Computed values

HSE06 (partly with r2SCAN force constants) + T-matrix and Boltzmann transport gives a substitutional S impurity at the C site in 4H-silicon carbide (4H polytype, C(h) site, q = +2, no phonon-carrier scattering, defect concentration 1×10²⁰ cm⁻³) (remark: the same calculation in r2SCAN missed its lab check on dopants that give free carriers; the defect's scattering is probably a little low) an in-plane (⊥ c) lattice thermal conductivity at room temperature of 316 W/m-K and a lattice thermal conductivity along the c axis at room temperature of 276 W/m-K.